Compound & Space group & Case & Method & Result \\
\hline
Bi3Se4 & R-3m & neutral Bi vacancy, site 3a at 0 0 0, Bi-rich & r²SCAN+rVV10 & defect formation energy -1.04 eV \\
La$_{4}$MgCo & F$\bar{4}$3m & (111) facet, Mg$_{3}$Co-terminated, with 3 La beneath and, on the other side, terminated by 3 La, with 3 La and La beneath & DFT-r2SCAN & average surface energy of the two slab faces 0.81 J m-2; mean tensile surface stress averaged over in-plane directions 0.3 N/m \\